{"compound": "Ni4HfMg", "space_group": "F-43m", "method": "PBEsol", "Poisson's ratio (Hill average)": 0.298, "longitudinal speed of sound in a polycrystal [km/s]": 5.477, "transverse speed of sound in a polycrystal [km/s]": 2.940, "elastic Debye temperature [K]": 417.4}